Within DFT (r2SCAN), the H interstitial (H_i) in ScHf5 (P-62m) is found to have a binding energy of one added H atom of 0.72 eV, a volume that one added H atom takes up of 3.7 Å³ and a change of the cell's net moment with one H atom added of 0.00 μB.